{"formula": "tetragonal (P42/nmc) Hf0.5Zr0.5O2 with Si on 6.25% of the cation sites", "case": "clamped to the polar phase's (111) plane at -1% biaxial strain, in its own lowest orientation, one quasi-random Hf15Zr15Si2O64 cell", "xc": "DFT-r2SCAN", "remark": "not checked against measurements; the tetragonal cell is distorted, and is tetragonal only on average", "calculated Eg (counting any defect levels) [eV]": 4.72}
{"formula": "tetragonal (P42/nmc) ZrO2 with Ce on 6.25% of the cation sites", "case": "clamped to the polar phase's (111) plane at -1% biaxial strain, in its own lowest orientation, one quasi-random Zr30Ce2O64 cell", "xc": "HSE06 on r²SCAN+rVV10 geometries", "remark": "not checked against measurements", "calculated Eg (counting any defect levels) [eV]": 4.30}
{"formula": "rutile TiO2 with 2 Ti replaced by Y and 1 oxygen vacancy in a supercell of 8 formula units", "case": "lowest arrangement found, (110) film clamped to the lattice of SnO2, space group Imm2", "xc": "DFT (LDA)", "remark": "not checked against measurements; for one orientation of the dopants", "calculated Eg [eV]": 2.42}
{"formula": "Ge-doped monoclinic ZrO2 (P21/c) with 6.25% of cation sites substituted", "case": "-3% biaxial strain relative to the polar phase's (001) plane, lowest-energy orientation for this phase, one Zr30Ge2O64 SQS cell", "xc": "DFT (LDA)", "remark": "not checked against measurements", "calculated Eg (counting any defect levels) [eV]": 3.31}
{"formula": "180° domain wall on (010) in polar orthorhombic (Pca21) HfO2", "case": "tetragonal distortion pattern preserved, polar layers offset by half a unit cell, strain perpendicular to the polar axis of +3% along a and 0% along b", "xc": "HSE06 on r²SCAN+rVV10 geometries", "remark": "not checked against measurements", "calculated Eg (of a single domain, on the supercell's k-mesh) [eV]": 6.12, "calculated Eg (with the walls, on the supercell's k-mesh) [eV]": 6.04, "VBM shift relative to a single domain [eV]": 0.10, "CBM relative to the single-domain CBM [eV]": 0.02}
{"formula": "antipolar orthorhombic (Pbca) Hf0.5Zr0.5O2 with Ge on 6.25% of the cation sites", "case": "clamped to the polar phase's (111) plane at +3% biaxial strain, in its own lowest orientation, one quasi-random Hf15Zr15Ge2O64 cell", "xc": "HSE06 on r²SCAN+rVV10 geometries", "remark": "not checked against measurements", "calculated Eg (counting any defect levels) [eV]": 5.05}
{"formula": "antipolar Pbca phase of HfO2 with 9.38% Ti substitution on the cation sublattice", "case": "stress-free, Hf29Ti3O64 SQS supercell, one configuration", "xc": "DFT (LDA)", "remark": "not checked against measurements", "calculated Eg (counting any defect levels) [eV]": 3.03}
{"formula": "7-layer stack of H-MoTe2 in AbA BcB CaC AbA BcB CaC AbA stacking", "case": "site order: bottom to top, uppercase = anion", "xc": "rev-vdW-DF2", "remark": "not checked against measurements", "calculated Eg [eV]": 0.63}